Simulation summary

TiMoSi$_{2}$ [Pmc2$_{1}$] by DFT (r2SCAN) → largest atomic magnetic moment 0.38 Bohr magnetons, μ$_{0M}$ 0.00 T, absolute value of the spin polarization at E$_{F}$ 0.00 %, magnetic energy difference ΔE = E$_{other}$ − E$_{FM}$ (lowest-energy other order) -18 meV per magnetic atom
Li$_{2}$Fe$_{2}$Ru$_{2}$O$_{9}$ [P3c1] by DFT (r2SCAN) → largest atomic magnetic moment 3.66 Bohr magnetons, μ$_{0M}$ 0.00 T, magnetic energy difference ΔE = E$_{other}$ − E$_{FM}$ (lowest-energy other order) -69 meV per magnetic atom
Ag$_{2}$PtMoTe$_{6}$ [P3m1] by r2SCAN+rVV10 → largest atomic magnetic moment 0.95 Bohr magnetons, μ$_{0M}$ 0.00 T, absolute value of the spin polarization at E$_{F}$ 0.00 %, magnetic energy difference ΔE = E$_{other}$ − E$_{FM}$ (lowest-energy other order) -15 meV per magnetic atom
Cu$_{4}$Co$_{5}$Se$_{8}$ [P4/mmm] by DFT (r2SCAN) (remark: the magnetic order is undecided) → largest atomic magnetic moment 1.94 Bohr magnetons, μ$_{0M}$ 0.08 T, absolute value of the spin polarization at E$_{F}$ 7 %